Calculations on NbAg [P4/mmm] with PBEsol yield a reflectivity at 589 nm of 58.57 %, a n(589 nm) of 2.311, an Im(ñ) at 589 nm of 3.369, a n(193 nm) of 1.203 and an Im(ñ) at 193 nm of 1.946.

Calculations on TiAg6Al5 [Cmmm] (biaxially strained by +1.5% in the (001) plane, cell otherwise fixed) with SOGGA yield a DOS within ~0.4 eV of EF of 0.467 states/eV per atom.

Calculations on Ta4ZrTe10 [R3m] with N12 yield a DOS within ~0.4 eV of EF of 0.726 states/eV per atom.

Calculations on Mg3Nb2Se8 [C2/m] with TPSS yield a computed minimum direct energy gap of 1.500 eV.

Calculations on BaCr2O5 [Pmmn] (uniaxial [001] strain of +4.5%) with PBEsol yield a computed minimum direct energy gap of 0.248 eV.

Calculations on Ni12AlSi3 [P4/mmm] with HSE06 yield an atomic volume of 10.5 Å³/atom.

With r²SCAN, we obtain for V4MnMo3 [P4/mmm] (P4/mmm order with 50% unlike pairs) a mass per unit volume of 8.270 g/cc and a mean NN distance of 2.601 angstrom.

Calculations on Ga2Al2NP3 [P3m1] with HSE06 yield a computed Eg of 0.90 eV.

Calculations on ordered K0.4Na0.6Br [C2/m] with HSE06 yield a computed Eg of 5.21 eV.

With HSE12s, we obtain for Zr2WAl2 [P4/mbm] a computed Eg of 0.00 eV.

With r2SCAN+D3(BJ), we obtain for Nb2CSe2 [R-3m] (+1% biaxial strain in the (0001) plane) a computed Eg of 0.00 eV.

Calculations on MnNi10 [C2/m] (+3.6% [010] uniaxial strain, lateral dimensions fixed) with PBEsol yield a net spin moment of 0.85 μ_B/atom.